Computed values

Crystal & Case & Functional & Remark & Result \\
\hline
bare Mo(110) & reaction Mo(MeCp)(CO)2(NO) → O* + C8H7MoNO2* (Mo(MeCp)(CO)2(NO) = dicarbonyl(methylcyclopentadienyl)(nitrosyl)molybdenum) at a full inhibitor layer of (dimethylamino)trimethylsilane (bound by SiMe3(NMe2) → SiC5H14N* + ½ H2; 2.0 per nm²), less one molecule per cell,, 1.54 nm² cell, gas at 10 Pa & transition-state theory on r2SCAN+rVV10 & not checked against measurements; an unconfirmed saddle; with estimated vibrations & log10(r_net / s⁻¹) per site at 150 °C, competing reactions neglected 4.2; log10(r_net / s⁻¹) per site at 250 °C, competing reactions neglected 4.2; log10(r_net / s⁻¹) per site at 350 °C, competing reactions neglected 4.1 \\
amorphous SiO2 with 4.1 Si-CH3 per nm² & O atom (in CH2O2; bonded to H and C) of reacted HCOOH (turned into C2H5O2 (with CH3 from the slab, on Si)), coverage 0.69 per nm² & r2SCAN on r2SCAN+rVV10 geometries & one small patch, and a learned potential made the glass; other products may be lower & Bader atomic charge q(O) in the electronic ground state -1.21 e; Q_Bader of O (final state, incl. core-hole charge) -0.89 e; increase in the adsorbate's Bader electron population with the core hole (an overestimate of the charge transfer) 0.32 \\
CH3CC(ads) on Co(0001) & - & optB88-vdW//rev-vdW-DF2 & the same calculation in rev-vdW-DF2 missed its lab check & formation energy referenced to gas-phase CH4 and H2 2.86 eV \\
amorphous In-Ga-Zn oxide (In:Ga:Zn = 4:2:3) & O atom (of a hydroxyl; neighbours Zn at 2.02 Å (which has 4 O), In at 2.21 Å (6 O), Zn at 2.26 Å (5 O); H at 0.970 Å; 0.97 Å from the defect) at interstitial H (charge +1; as a hydroxyl; nearest metals Zn at 2.5 Å, Zn at 2.7 Å, Zn at 2.8 Å, In at 2.9 Å and Ga at 3.6 Å) & DFT-r2SCAN & such values missed their lab check; a learned potential made the glass & oxygen-17 quadrupolar coupling C_Q -6.54 MHz; EFG asymmetry parameter η 0.50 \\
CH3CH* → CH3* + CH* on Si-terminated RhSi(011) (MnP type, lattice parameters b < a < c) & - & r2SCAN+rVV10//rev-vdW-DF2 & not checked against measurements & reaction energy at infinite separation of the adsorbed species 0.26 eV \\
gaseous Cu(OiPr) & name: isopropoxocopper & ωB97X-D3(BJ) & - & Hirshfeld charge of the copper atom 0.43 e; Hirshfeld charge of the isopropoxy group -0.44 e \\
elementary step BH2Cl* + * → BH2* + Cl* on W(110) & - & harmonic transition-state theory on r2SCAN+rVV10//rev-vdW-DF2 & the same calculation in rev-vdW-DF2 missed its lab check on barriers & 200 °C forward rate constant, log10(k/s⁻¹) 11.3; 300 °C forward rate constant, log10(k/s⁻¹) 11.7; 400 °C forward rate constant, log10(k/s⁻¹) 11.9; log₁₀(k_−1/s⁻¹), reverse step, per site with θ = 1 for each reacting adsorbate, T = 300 °C 2.1; log10 of the probability of reaction per surface impingement from the gas at 300 °C 0.0 \\
amorphous InGaZnO4 (cooled at 3 K/ps) & H atom (neighbours Zn at 1.65 Å (which has 3 O), In at 1.95 Å (5 O); nearest O at 2.47 and 2.47 Å) at interstitial H (charge -1; as H on metal; nearest metals Zn at 1.7 Å, In at 2.0 Å, Ga at 2.4 Å, Zn at 3.0 Å and Ga at 3.1 Å) & LAK on r2SCAN geometries & such values missed their lab check, which had only other elements; a learned potential made the glass; usually not the lowest form at this charge & ²H quadrupole coupling constant C_Q 0.065 MHz; EFG asymmetry parameter η 0.35 \\